[DFT-HSE06] (101) Ba₃In₂O₄S₂ surface in I4/mmm, #139, 12.7 Å film: calculated direct band gap = 1.454 eV
[DFT (LDA)] CaAuBi in F-43m: DOS within ~0.4 eV of E_F = 0.147 states/eV per atom
[DFT-r2SCAN] wolframite-type ScTaO₄, Ru incorporated on the Sc sublattice, 1 in 4: calculated ε(lowest unoccupied) − ε(highest occupied) = 0.693 eV
[DFT-HSE06] (11-20) ordered Mg₀.₂Cd₀.₆Zn₀.₂Te surface in R3m, #160, 4.5 Å film: calculated VBM–CBM gap = 2.96 eV
[PBEsol+DMFT] barium vanadium nickel phosphide (BaVNiP₂) in I-4m2, #119, (100) facet, 3.9 Å film: largest local d moment surviving at long times in the paramagnet = 1.488 μB, largest unscreened (instantaneous) d-shell local moment = 2.195 μB
[BEEF-vdW] (001) MnSbTe surface in P2₁/c, #14, 5.9 Å film: DOS within ~0.2 eV of E_F = 0.461 states/eV per atom, spin polarisation near the Fermi level = 8.23 %, largest local magnetic moment (spin contribution) = 3.000 μB
[SevenNet-l3i5 (machine-learned potential)] MnCrPt6 in P4/mmm: energy of mixing ΔE_mix (reference states: MnPt₃ and CrPt₃, both in space group Pm-3m) = -10.81 meV per atom
[HSE12] (110) chalcopyrite ZnSnN₂ surface, 6.7 Å film: calculated VBM–CBM gap = 1.95 eV
[WC] barium osmium hydride (Ba₂OsH₆) in Fm-3m, #225, (111) facet, 18.4 Å film (remark: doubtful: the pseudopotential, basis or grid may have caused an error): calculated direct band gap = 2.014 eV
[DFT-r2SCAN] Zr5FePt2 in Pbam, (100) surface, 7.2 Å film: surface energy σ = 1.52 J m⁻²
[DFT-PBEsol] gallium aluminum arsenide (Ga₃Al₄As₇) in Imm2, #44, neutral missing Al atom (site 2 of 2), 28-atom cell, from the pure elements (remark: doubtful): energy of formation = 3.71 eV
[DFT (LDA)] V in Im-3m, (001) surface, 5.9 Å film: work function = 4.04 eV; vs measured: V (Im-3m): work function = 4.44 eV (contact potential)
[HSE06+D3(BJ)] hafnium tantalum tin sulfide (Hf₂TaSnS₈) in P3m1, #156, neutral Sn antisite on the Hf site (site 1 of 2), 48-atom cell (remark: doubtful: the average over energy may be far from the value at the Fermi level itself, and can even change the other way): DOS within ~0.4 eV of E_F = 0.147 states/eV per atom
[DFT-PBEsol] (100) LiCdPSe₄ surface in I-4, #82, 12.4 Å film: surface energy σ = 0.24 J m⁻²
[DD-r²SCANH] cobalt vanadium oxide (CoVO₄) in C2/m, #12: calculated maximum bandgap in the neighbourhood of the Fermi energy = 2.892 eV, calculated ε(lowest unoccupied) − ε(highest occupied) = 2.892 eV
[HISS] VRh in Cmmm, (100) surface, 14.4 Å film: DOS within ~0.2 eV of E_F = 0.442 states/eV per atom